Computed values

Crystal	Space group	System	Method	Result
Sc5Co4Pd	P4/mmm	-3% biaxial strain in the (001) plane	MACE-MPA-0 (machine-learned potential)	ΔE vs. the undeformed cell 18.11 meV/atom; mean biaxial stress (tension positive) -6.109 GPa
rhombohedral palladium lead iodide PdPbI6	R-3m	-	r²SCAN+rVV10	ρ_calc 5.488 g/cc; mean nearest-neighbor separation 2.788 Å; cell length a 12.05 Å; c-axis length 7.755 Å; mean first-shell distance at the I site 2.722 Å